Simulation summary

Compound; Symmetry; Functional; Result
Cu7Zn4Al; P-1; r2SCAN; "C24 -6.1 GPa; C25 6.7 GPa; C26 0.4 GPa; C34 5.7 GPa; C35 1.2 GPa; C36 6.5 GPa"
barium calcium fluoride BaCa2F6; C2/m, No. 12; r2SCAN; "C11 63.3 GPa; C12 26.0 GPa; C13 33.3 GPa; C22 91.9 GPa; C23 14.5 GPa; C33 62.9 GPa"